DFT results

Within AM05, Fe2IrPd3Ni2 in Pmmm, no. 47 is found to have a net spin moment of 1.2 μ_B/atom. Within WC, HgMnS2 in P3m1, no. 156 (in the unit cell of HgZnS2) is found to have a net spin moment of 1.2 μ_B/atom. Within LDA, gamma′-Ni3Al (pressurized to 8 GPa) (remark: doubtful: the smearing may have much effect on the result) is found to have a net spin moment of 0.0 μ_B/atom. In the lab, Ni3Al (L12, Pm-3m) at ambient pressure shows a saturation moment per atom of 0.0575 μB. Within r²SCAN, FeNi2Ge in P4/mmm, no. 123 (biaxially strained by +1% in the (001) plane) (remark: not the ground state) is found to have a net spin moment of 0.9 μ_B/atom. VWO5 in I4mm, no. 107 (pressurized to 3 GPa) was studied in PBE (remark: doubtful), where its net spin moment equals 0.0 μ_B/atom. A sheet of Zn3FeBr8 was studied in r²SCAN, where its net spin moment equals 0.3 μ_B/atom. BaPbRu2O6 in P4/mmm, no. 123 was studied in PBEsol (remark: doubtful), where its net spin moment equals 0.4 μ_B/atom. TaMo3S5Se3 in P3m1, no. 156 (biaxially strained by +1% in the (0001) plane) was studied in rev-vdW-DF2, where its net spin moment equals 0.0 μ_B/atom. Within r²SCAN, CaCrGeO5 in C2/c, no. 15 is found to have a net spin moment of 0.2 μ_B/atom. Within HSEsol, Ruddlesden-Popper Sr2MnO4 is found to have a net spin moment of 0.0 μ_B/atom. MnCoB8 in P2/m, no. 10 was studied in PBE, where its net spin moment equals 0.1 μ_B/atom. Within PBEsol, a sheet of HfVTe4 is found to have a net spin moment of 0.2 μ_B/atom. TaCrN2 in P4/mmm, no. 123 (biaxially strained by +4.5% in the (001) plane) was studied in PBEsol, where its net spin moment equals 0.7 μ_B/atom. SrCr2Mn2O8 in C2/m, no. 12 was studied in PBE+U, where its net spin moment equals 0.9 μ_B/atom. Within PBEsol, H4MnO2Br2 in C2/m, no. 12 (remark: not the ground state) is found to have a net spin moment of 0.6 μ_B/atom. MnGa2SiO6 in P-6m2, no. 187 (pressurized to 6 GPa) was studied in PBEsol, where its net spin moment equals 0.4 μ_B/atom. Cu2Co3Ni3 in R-3m, no. 166 (pressurized to 10 GPa) was studied in PBE, where its net spin moment equals 0.8 μ_B/atom. Within LDA, MnCoPtNi in Pmmm, no. 47 is found to have a net spin moment of 1.0 μ_B/atom. SrCo6Si6 in Ibam, no. 72 was studied in PBE, where its net spin moment equals 0.0 μ_B/atom. CdMnO2 in R-3m (-1.2% biaxial strain in the (0001) plane) was studied in AM05, where its net spin moment equals 1.2 μ_B/atom. Within PBEsol, BaSrMn2O6 in P-6m2 is found to have a net spin moment of 0.6 μ_B/atom. Within r²SCAN+rVV10, VSe2 in P-3m1 (remark: not the ground state) is found to have a net spin moment of 0.4 μ_B/atom. Na4Li2MnO4 in P42/nmc, no. 137 was studied in r²SCAN, where its net spin moment equals 0.5 μ_B/atom. Within HSEsol, VZrS4 in P2/m is found to have a net spin moment of 0.2 μ_B/atom.